With RPBE on r2SCAN geometries, we obtain for Sn solute in hafnium diboride (HfB2) (P6/mmm) (chemical potentials bounded by the elemental phases or spontaneous vacancy formation, competing compounds not considered) (remark: the same calculation in r2SCAN missed its lab check; may not be converged with the cell's size; this route is in doubt) a Q (V_Hf mechanism, equilibrium, Hf-rich, from the most stable site) of 9.56 eV and a B-rich equilibrium activation enthalpy of diffusion via V_Hf, with its most stable site as the zero of energy of 6.24 eV.